Simulation summary

Task: estimate the DFT-r2SCAN result for Ge2CO6 (C2) (+1.5% shear strain between [010] and [100]).
Answer: reciprocal of the direction-averaged inverse hole effective mass 3.583 m_0

Task: estimate the PBE+U result for monoclinic Cu2InAlO4 (C2/m, no. 12) (remark: doubtful).
Answer: reciprocal of the direction-averaged inverse hole effective mass 2.708 m_0

Task: estimate the DFT-PBEsol result for w-BN (P63mc) (+2.4% uniaxial strain along [1-100]).
Answer: reciprocal of the direction-averaged inverse hole effective mass 0.689 m_0

Q: What does BLYP give for rhombohedral MgZn4S5 (R3m, no. 160) (external pressure of 16 GPa)?
A: The reciprocal of the direction-averaged inverse hole effective mass is 0.467 m_0.

Q: What does DFT-PBE give for orthorhombic Ge3Si3N8 (Imm2, no. 44) (strained +1.5% in shear between [001] and [010])?
A: The reciprocal of the direction-averaged inverse hole effective mass is 0.765 m_0, the E(ε) − E(0) is 1.701 meV atom⁻¹ and the stress in shear is 3.903 GPa.

Q: What does PBE+D3 give for hexagonal Ga2SeS (P63mc, no. 186) (under uniaxial strain of +2% in the [1-100] direction, other dimensions fixed)?
A: The reciprocal of the direction-averaged inverse hole effective mass is 0.301 m_0, the E(ε) − E(0) is 2.886 meV atom⁻¹ and the σ (uniaxial, tension positive) is 1.779 GPa.

Q: What does vdW-DF-cx give for cubic CaAl2S4 (Fd-3m, no. 227)?
A: The reciprocal of the direction-averaged inverse hole effective mass is 1.838 m_0, the shear modulus (VRH average) is 12.78 GPa, the polycrystalline Young's modulus (Hill) is 36.22 GPa, the elastic constant C11 is 76.38 GPa and the elastic constant C12 is 71.29 GPa.

Task: estimate the r2SCAN+D3(BJ)-ATM result for orthorhombic Sn2CO6 (C222, no. 21) (remark: doubtful).
Answer: reciprocal of the direction-averaged inverse hole effective mass 5.161 m_0

Q: What does PBE+D3(BJ) give for monoclinic MoCrO6 (Pm, no. 6) (remark: doubtful)?
A: The reciprocal of the direction-averaged inverse hole effective mass is 2.197 m_0.

Task: estimate the PBEsol+D3 result for orthorhombic In2GaP3 (Imm2, no. 44) (+0.8% axial strain in the [010] direction).
Answer: reciprocal of the direction-averaged inverse hole effective mass 0.155 m_0, E(ε) − E(0) 0.440 meV atom⁻¹ and σ (uniaxial, tension positive) 0.791 GPa

Task: estimate the PBE+D3(BJ) result for orthorhombic WMo3S8 (Imm2, no. 44) ((010)-plane biaxial strain: -1.5%).
Answer: reciprocal of the direction-averaged inverse hole effective mass 0.772 m_0, E(ε) − E(0) 7.558 meV atom⁻¹ and half-trace of the in-plane stress tensor (compression negative) -4.569 GPa

Task: estimate the DFT-PBE result for tetragonal Zn2SSe (P-4m2, no. 115) (+1.5% (110) biaxial strain, out-of-plane dimension fixed).
Answer: reciprocal of the direction-averaged inverse hole effective mass 0.299 m_0, E(ε) − E(0) 3.682 meV atom⁻¹ and half-trace of the in-plane stress tensor (compression negative) 1.932 GPa